Simulation summary

Task: estimate the HSE06 hybrid DFT result for a defect pair of aluminum replacing magnesium and interstitial hydrogen in B1 magnesia (charge +1, spin 1/2, about Cs symmetry, nucleus: Mg with 1 H at 1.91 Å and 6 O at 2.08 to 2.18 Å, 1.91 Å from the atom with the most spin) (remark: this charge is never the stable one).
Answer: quadrupole coupling eQVzz/h of ²⁵Mg -0.66 MHz, net spin on the atom (in its Voronoi cell) -0.003 electrons, net s spin on the atom (in its PAW sphere) -0.001 electrons, net p spin on the atom (in its PAW sphere) -0.001 electrons and net d spin on the atom (in its PAW sphere) 0.001 electrons